First-principles data

compound  case  method  remark  activation barrier (from the adsorbed state) [eV]  transition-state energy (relative to the separated reactants) [eV]  reverse barrier (from the adsorbed products) [eV]
α-cristobalite SiO2(101) surface with 4.9 NH2 groups per nm²  etch step (*O)Si(OH)3 + H2O(g) → *OH + Si(OH)4(g) (H2O breaking the last Si-O back bond; once the site has reacted with 2 H2O), 1.63 nm² cell  HSE06-D3(BJ)//r²SCAN+rVV10 with a CCSD(T) cluster correction  r2SCAN+rVV10 missed its lab check on barriers; a lower path may exist; the surface is metastable, as it has a lower form  1.86  1.25  1.81